bare Ru(0001), tris(tert-butoxy)(hydroxy)silane adsorbed on a full inhibitor layer of butanethiol (bound by BuSH → C4H9S* + ½ H2; 5.7 per nm²), less one molecule per cell,, 1.57 nm² cell, gas at 10 Pa by transition-state theory on rev-vdW-DF2//r2SCAN+rVV10 (remark: not checked against measurements; with estimated vibrations) -> log10 θ_eq of the intact molecule at 250 °C, neglecting reactions -10.3
TiN(111) with a complete layer of O on the next layer's N sites and H on every third O, carrying the product of O-H* + MoF₆ → O-MoF₅* + HF, reaction MoF5* + H2 → MoHF4* + HF, 0.93 nm² cell, gas at 10 Pa by transition-state theory on r2SCAN+rVV10 (remark: not checked against measurements) -> Arrhenius activation energy of the reaction from the adsorbed state at 250 °C 1.45 eV, log10 of the prefactor of the reaction from the adsorbed state in s⁻¹ at 250 °C 9.6, base-10 logarithm of the unimolecular rate constant from the adsorbed state in s⁻¹ at 250 °C -4.4, decadic logarithm of the reverse reaction rate constant, k in s⁻¹, at 250 °C 7.5, log10 of the reaction probability per impingement at T = 250 °C -16.7